First-principles data

LiCuSb [F-43m] | PBEsol | crystallographic density Dx 6.01 g/cc | density of states at the Fermi level 0.37 per eV per atom
CaPt3S4 [Pm-3n] | r2SCAN+rVV10 | crystallographic density Dx 8.68 g/cc | decomposition energy (negative if stable) 59 meV per atom | E_coh per atom 5.06 eV atom⁻¹ | density of states at the Fermi level 0.03 per eV per atom
BiFeO4 [I41md] | r2SCAN+U | crystallographic density Dx 7.49 g/cc | decomposition energy (negative if stable) 43 meV per atom
Mo2Re2N [R-3m] | r2SCAN+rVV10 | crystallographic density Dx 14.78 g/cc | decomposition energy (negative if stable) 62 meV per atom | E_coh per atom 6.66 eV atom⁻¹ | density of states at the Fermi level 0.50 per eV per atom
InGe3P [Imm2] | r2SCAN+rVV10 | crystallographic density Dx 5.08 g/cc | decomposition energy (negative if stable) 35 meV per atom | E_coh per atom 3.78 eV atom⁻¹
V4Re3Os [Im-3m] | PBEsol | crystallographic density Dx 14.64 g/cc | density of states at the Fermi level 0.54 per eV per atom
Ti4CN3 [R-3m] | r2SCAN | crystallographic density Dx 5.29 g/cc | decomposition energy (negative if stable) 11 meV per atom | E_coh per atom 6.81 eV atom⁻¹ | density of states at the Fermi level 0.35 per eV per atom
TlLa2NbMo2O12 [P4/nbm] | r2SCAN | crystallographic density Dx 5.92 g/cc | decomposition energy (negative if stable) 39 meV per atom | E_coh per atom 6.16 eV atom⁻¹